Computed values

Q: What does hybrid DFT (HSE06) give for O on As's site next to Si on Ga's site in zinc-blende GaAs (F-43m) (charge -1, spin 1/2, about Cs symmetry, nucleus: As with 4 Ga at 2.43 to 2.53 Å, 2.53 Å from the atom with the most spin, mean of 2 alike) (remark: this charge is never the stable one; the isotropic part lacks core polarization; in a test radical the isotropic part was over 25% off the all-electron value)?
A: The ⁷⁵As isotropic hyperfine coupling constant a<sub>iso</sub> is 112 MHz and the ⁷⁵As anisotropic hyperfine constant b (A∥ = a + 2b) is 10.2 MHz.